ωB97X-D3(BJ) run on gas-phase reaction Mo(N(CH3)2)4 + C6H5OH → Mo(OC6H5)(N(CH3)2)3 + HN(CH3)2, second reactant: a molecular model of a phenolic hydroxyl; surface modeled: an oxidised carbon mask, or a resist finished: Mo-O bond length in the first product (bond formed by the reaction) = 1.93 Å, Mayer bond order of the first product's new molybdenum–oxygen bond = 0.78, Hirshfeld stockholder charge on the first product's molybdenum atom = 0.67 e, H-N bond length in the second product (bond formed by the reaction) = 1.01 Å, Mayer bond order of the new H-N bond in the second product = 0.98